crystal	space group	method	theoretical electronic band gap [eV]	lab value
Al<sub>2</sub>Ga<sub>2</sub>NSb<sub>3</sub>	R3m	HSE	0.00	-
dicobalt silicide	Fm-3m	r²SCAN+rVV10	0.00	Co2Si (Pnma): band gap 0 eV (metallic, no gap)